We ran SevenNet-0 (machine-learned potential) on an Al dopant on a Sn site (Al_Sn) (site 2 of 3) in orthorhombic La2PdCu3Sn4 [C222] (site fraction 1/12) and found that its energy of substitution is -0.01 eV.

When a triclinic Ag2PdCoF6(110) slab [P-1] (film thickness 9.6 Å) is calculated with HSEsol, the maximum spin magnetic moment on a single atom is 3.223 Bohr magnetons.

We ran r2SCAN on monoclinic RaNaAgSiS4 [C2] and found that its lowest photon energy hν with α ≥ 10 μm⁻¹ is 3.640 eV, its spectral reflectance at 589 nm is 16.08 %, its real refractive index (589 nm) is 2.339, its k at 589 nm is 0.000, its real refractive index (193 nm) is 2.460 and its k at 193 nm is 1.436.

When a monoclinic ordered In0.75Ga0.25As0.5Sb0.5(100) slab [C2/m] (film thickness 6.7 Å) is calculated with PBEsol (remark: doubtful), the work function φ is 4.20 eV.

We ran LDA on a neutral Cu interstitial in CrAs2 [Pnn2] (36-atom cell) (remark: doubtful: the moment doesn't fit the electron count, so bands are partly filled on this k-mesh) and found that its total magnetic moment per cell is 0.552 Bohr magnetons and its maximum spin magnetic moment on a single atom is 2.051 Bohr magnetons.

We ran r2SCAN on rhombohedral ordered Cd0.5Hg0.5S0.25Te0.75 [R3m] and found that its lattice parameter a is 4.538 Å, its c is 44.27 Å, its ρ_calc is 6.566 g/cc, its mean nearest-neighbour (NN) spacing is 2.730 Å and its shortest interatomic distance is 2.535 Å.

When a tetragonal Sc3TiIr4(110) slab [P4/mmm] (film thickness 8.7 Å) is calculated with PBEsol, the specific surface energy is 2.05 J m-2.

We ran HSE06 on a Ga dopant on an Al site (Ga_Al) in monoclinic Ag2Zn3Al2 [C2/m] (site fraction 1/8) (remark: doubtful: it includes the strain energy of another functional's geometry) and found that its energy of substitution is 0.02 eV.

We ran HSE06 on a rhombohedral V3Mo2(11-20) slab [R-3m] (film thickness 4.2 Å) (remark: doubtful: it includes the strain energy of another functional's geometry) and found that its specific surface energy is 3.00 J m-2.

When a neutral vanadium self-interstitial in orthorhombic Ca2VN3 [Cmc2_1] (supercell size: 36 atoms, reference: pure elements) is calculated with BEEF-vdW (remark: doubtful: it includes the strain energy of another functional's geometry), the formation energy E_f is 3.64 eV.

We ran PBEsol+DMFT on Fe substituting for Rh in BaRh2P2 [I4/mmm] (1 in 10) and found that its largest local d moment surviving at long times in the paramagnet is 0.449 Bohr magnetons and its maximum instantaneous local moment of a d shell is 1.753 Bohr magnetons.

We ran MACE-MPA-0 (machine-learned potential) on orthorhombic CoCrAs2 [Pmn2_1] and found that its frequency of the lowest Γ-point optical mode (negative values denote imaginary frequencies) is 108.0 1/cm.

When a (10-11) film of AgCu2Sn4 (about 7 Å thick (on the ordered crystal's own axes)) is calculated with r2SCAN, the work function φ is 4.29 eV.

We ran HSE06+D3 on monoclinic ordered ZnTe0.375Se0.625 [Cm] and found that its computed Eg is 1.95 eV.

We ran SevenNet-0 (machine-learned potential) on a tetragonal V4Co5(110) slab [I4/mmm] (film thickness 10.7 Å) and found that its specific surface energy is 2.50 J m-2.

When rhombohedral Ca4Ag2ZnGa [R-3m] is calculated with MACE-MPA-0 (machine-learned potential), the formation enthalpy is -0.33 eV/atom.

When a trigonal NiAgCu2Al6(11-20) slab [P3m1] (film thickness 4.1 Å) is calculated with r2SCAN, the specific surface energy is 1.21 J m-2.

We ran HISS+SOC on a sheet of hexagonal PbAt2 [P6_3mc] (2L) and found that its computed Eg is 1.15 eV.

When a neutral Na-site vacancy (V_Na) (site 1 of 2) in rhombohedral Na2LiTlCl6 [R3] (40-site supercell) is calculated with PBEsol (remark: doubtful: the cell's symmetry or starting geometry may have kept it from a lower structure), the maximum spin magnetic moment on a single atom is 0.124 Bohr magnetons.

When monoclinic Bi3AsTe3 [P2_1/m] is calculated with PBEsol, the incompressibility is 31 GPa.

We ran PET-OMat-S (machine-learned potential) on tetragonal HfPd2Cu [P4/mmm] and found that its c44 is 53.32 GPa and its ν (Hill average) is 0.355.

When a tetragonal Zr2PdH2(100) slab [I4/mmm] (film thickness 4.7 Å) is calculated with HSE06, the electronic DOS in a window of about ±0.2 eV centered on the Fermi energy is 0.445 states/eV per atom.

When In substituting for Sn in Nb4SnC2P [P-6m2] (1 in 4) is calculated with MS1 (remark: doubtful: it includes the strain energy of another functional's geometry), the energy of substitution is 0.02 eV.

We ran PBEsol+DMFT on cubic LiTcF6 [Fm-3m] and found that its largest local d moment surviving at long times in the paramagnet is 1.807 Bohr magnetons and its maximum instantaneous local moment of a d shell is 2.142 Bohr magnetons.

When a neutral Nb-site vacancy (V_Nb) (next to 8 Nb) in orthorhombic Nb5W [Cmmm] (24-site supercell) is calculated with r2SCAN, the electronic DOS in a window of about ±0.4 eV centered on the Fermi energy is 1.136 states/eV per atom.

When a neutral Sc-site vacancy (V_Sc) (next to 4 Ga and 4 Zn) in tetragonal Sc3Zn2Ga [P4/mmm] (24-site supercell) is calculated with r2SCAN+D3(BJ)+SOC, the electronic DOS in a window of about ±0.4 eV centered on the Fermi energy is 0.700 states/eV per atom.

We ran PBEsol+DMFT on a rhombohedral Ti2Cr2C3(10-11) slab [R-3m] (film thickness 7.6 Å) and found that its largest local d moment surviving at long times in the paramagnet is 0.791 Bohr magnetons, its maximum instantaneous local moment of a d shell is 2.047 Bohr magnetons and its mass enhancement m*/m is 1.433.

We ran r2SCAN on a Cu dopant on a Pd site (Cu_Pd) (site 1 of 3) in tetragonal Sr2Pd4ZnP3 [P-4m2] (site fraction 1/16) and found that its electronic DOS in a window of about ±0.4 eV centered on the Fermi energy is 0.434 states/eV per atom.

When a Zn dopant on a W site (Zn_W) (site 2 of 2) in γ-tungstic oxide (site fraction 1/8) is calculated with optB88-vdW (remark: doubtful: a missing or small moment may come from starting with too little spin, or none), the computed maximum gap around the Fermi energy is 1.088 eV and the computed gap between the highest occupied and lowest unoccupied levels is 0.000 eV. As measured, undoped WO3 (P21/c) has a band gap of 2.75 eV.

When monoclinic Ga4NAsPSb [C2] is calculated with PBEsol, the mean atomic volume is 19.6 Å3/atom.

We ran PBEsol on a Mo dopant on a Zn site (Mo_Zn) in zinc monoxide (site fraction 1/18) and found that its energy of substitution is 3.04 eV.

We ran HSE06 on an Y dopant on a La site (Y_La) in tetragonal La2Pt4AlGe3 [P-4m2] (site fraction 1/8) (remark: doubtful: the cells may differ in a second way, such as a distortion that only some of them made, so their differences needn't come from the stated change) and found that its electronic DOS in a window of about ±0.4 eV centered on the Fermi energy is 0.392 states/eV per atom.